Within DFT-r2SCAN, Ca$_2$RhCuIn (space group Imm2, orthorhombic) is found to have a CIELAB lightness L* of 79, a CIELAB a* of 0.00, a colour coordinate b* of 4 and a C* value in CIELAB color space of 4. Ca$_2$Au$_3$Al$_2$ (space group Cmcm, orthorhombic) was studied in DFT-r2SCAN, where its CIELAB lightness L* equals 77, its CIELAB a* equals 3, its colour coordinate b* equals 4 and its C* value in CIELAB color space equals 5. Within DFT-r2SCAN, Mg$_2$NiGa$_8$ (space group P4/mmm, tetragonal) is found to have a CIELAB lightness L* of 91, a CIELAB a* of 1, a colour coordinate b* of 1 and a C* value in CIELAB color space of 1. Within DFT-r2SCAN, Sr$_3$Zn$_4$Sn$_2$ (space group C2/m, monoclinic) is found to have a CIELAB lightness L* of 78, a CIELAB a* of 3, a colour coordinate b* of 13 and a C* value in CIELAB color space of 13.